First-principles data

rVV10 gives CO2 (space group Cmce) (pressurized to 0.5 GPa) a lowest optical phonon frequency at Γ (imaginary shown as negative) of 61.90 1/cm.
r2SCAN predicts that La6UO12 (space group R-3) has a lowest optical phonon frequency at Γ (imaginary shown as negative) of 89.99 1/cm, a mean electronic dielectric constant ε∞ of 4.287, a directionally averaged long-wavelength refractive index of 2.071 and an extraordinary minus ordinary refractive index of -0.059.